DFT results

## Si: the Si(001) surface with 1 As, 2 B and 1 H added, structure 76010d
Our DFT code (PBEsol) results
energy relative to the initial configuration: -0.14 eV

## PdRhTe2 (Pmma)
r²SCAN results
E$_{form}$: -0.35 eV per atom

## CuAlS$_{2}$ containing 10^19 Mg atoms/cm³, grown at 400 °C, anion richness 0.4 (0 = anion-poor, 1 = anion-rich) and copper share 0.1
VASP (PBEsol) results
common logarithm of the number of holes per cubic centimeter: 17.78
log10 of the compensating charge concentration in cm⁻³: 17.84
μ − μ$_{sat}$: 0.157 eV

## RaHfS3 (Pm-3m), (110) surface
r2SCAN+rVV10 results
surface energy γ: 0.84 J m-2

## PrMg$_{2}$ (I4/mmm)
r²SCAN results
remark: 4f moments left out
net spin moment: 0.00 μB per atom

## ZnGaPS (R3m)
r2SCAN+rVV10 results
atomic volume: 19.8 Å³ per atom

## Zr4Ta3C3N5 (Cm)
r²SCAN results
E$_{form}$: -1.35 eV per atom

## Be-doped GaSb (10^20.23 cm⁻³) grown at 700 °C with an anion share of 1
Our DFT code (r2SCAN) results
common logarithm of the number of holes per cubic centimeter: 20.23
acceptor transition level relative to the VBM: 0.00997 eV
log10 of the compensating charge concentration in cm⁻³: 16.62
μ − μ$_{sat}$: -0.305 eV

## NaIrS$_{2}$ (R-3m)
the study of doping limits (r2SCAN+rVV10, against HSE06's band edges) results
p-type pinning level E$_{pin}$ − E$_{VBM}$: -1.98 eV
n-type pinning energy below the CBM: 0.74 eV

## fourfold vacancy beside Zr in Y2O3 at Δμ(O) = −4 eV
Our DFT code (r2SCAN, Freysoldt) results
trap depth of the first electron: 2.62 eV
E$_{rel}$ (first electron): 1.01 eV
U (correlation energy): 0.919 eV
E$_{b}$: -0.552 eV

## ThNi(010) slab (Cmcm), spin-paired calculation
GGA-PBE results
WF: 2.78 eV

## CaThBi$_{4}$ (Cmcm)
r2SCAN+rVV10 results
atomic volume: 31.1 Å³ per atom